First-principles data

Within DFT (r2SCAN), InAu4La [F-43m] is found to have a real dielectric function ε_1(633 nm) of -11 and an ε″(633 nm) of 20. Within DFT (r2SCAN), ScCu2Ga2 [Immm] is found to have an unscreened free-carrier plasma energy ħω_p of 5.31 eV, a minimum Drude plasma frequency over polarization directions of 4.60 eV, a lowest plasmon energy of 14.13 eV, a plasmonic quality factor −ε_1/ε_2 at 633 nm of 0.29, a percentage of solar radiation absorbed by an opaque slab of 40 % and a visible light transmission (VLT) through a 10 nm film of 36 %.